Simulation summary

PtSTe on ZrNBr | r2SCAN+rVV10 (remark: unreliable, as it has next to no gap) | binding energy: 13.5 meV/Å² | spacing: 3.73 Å | interface dipole: 0.0692 eV
Ibam SiS2(010) on Pnma Sb2Se3(100) | r2SCAN+rVV10 | work of separation: 0.181 J/m² | shortest distance across: 3.51 Å | interface dipole: -0.0837 eV
monolayer MoSeTe stacked on monolayer PtSeS | r2SCAN+rVV10 with HSE06 band edges | electron barrier from the lower sheet into the upper: 1.00 eV
Pnnm OsP2(010) on I4/mmm Ba4Sb2O(101) | r2SCAN+rVV10 with HSE06 band edges | valence offset (film less substrate): -0.451 eV | conduction offset (film less substrate): -0.0301 eV
film of cubic TlBr (100) on orthorhombic Si$_2$N$_2$O (110), lattice match 2 | r2SCAN+rVV10 | work of separation: 0.580 J/m² | shortest distance across: 2.26 Å | interface dipole: -1.25 eV
tetragonal AgLaOS (001) with a layered LiNbO$_2$ (0001) overlayer | r2SCAN+rVV10 with HSE06 band edges | valence offset (film less substrate): 2.11 eV | conduction offset (film less substrate): 2.08 eV
film of cubic ScAl$_3$ (100) on tetragonal Hf$_5$Te$_4$ (110) | r2SCAN+rVV10 | work of separation: 1.34 J/m² | shortest distance across: 2.72 Å | contact potential: 1.02 eV
Ia-3 Y2O3(110) on P-4m2 CdZnTe2(112) [zincblende (110)] | r2SCAN+rVV10 with HSE06 band edges | valence offset (film less substrate): -2.34 eV | conduction offset (film less substrate): 1.81 eV
Pm-3m NiAl(110) on Amm2 BaTiO3(010) | r2SCAN+rVV10 (remark: this method failed a lab check: work of separation) | work of separation: 1.30 J/m²
Fm-3m VN(100) on Cm ScAl3N4(010) [wurtzite (11-20)] | r2SCAN+rVV10 (remark: this method failed a lab check: work of separation) | work of separation: 1.08 J/m²
film of cubic SrF$_2$ (110) on cuprite Cu$_2$O (110) | r2SCAN+rVV10 | work of separation: 0.926 J/m² | shortest distance across: 1.86 Å | interface dipole: -1.89 eV
film of D03 LaMg$_3$ (110) on hexagonal MgB$_2$ (10$\bar{1}$1) | r2SCAN+rVV10 | work of separation: 2.22 J/m² | shortest distance across: 2.33 Å | contact potential: -0.0339 eV
fcc Au (100) contact to orthorhombic KNbO$_3$ (010), lattice match 3 | r2SCAN+rVV10 with HSE06 band edges (remark: this method failed a lab check: a barrier's change between two metals on one substrate) | electron barrier: 0.0361 eV | hole barrier: 3.25 eV
Pm-3m HfIr3(111) on P63/mmc BaAgSb(0001) | r2SCAN+rVV10 (remark: this method failed a lab check: work of separation) | work of separation: 0.975 J/m²
fcc Pt (100) contact to cubic CaTe (100) | r2SCAN+rVV10 with HSE06 band edges (remark: this method failed a lab check: a barrier's change between two metals on one substrate) | electron barrier: 0.953 eV | hole barrier: 1.07 eV
P212121 As2O5(101) on P41212 SiO2(101) | r2SCAN+rVV10 | shortest distance across: 1.69 Å | interface dipole: 0.688 eV